Computed values

compound	symmetry	theory	result
PdIn4	I4/mmm, No. 139	DFT-r2SCAN	mean Bader basin volume (Pd) 21.5 Å³; mean Bader basin volume (In) 25.3 Å³
KNaLaBiO5	P4/nmm, No. 129	DFT-r2SCAN	mean Bader basin volume (K) 21.4 Å³; mean Bader basin volume (Na) 8.4 Å³; mean Bader basin volume (La) 18.3 Å³; mean Bader basin volume (Bi) 15.2 Å³; mean Bader basin volume (O) 17.1 Å³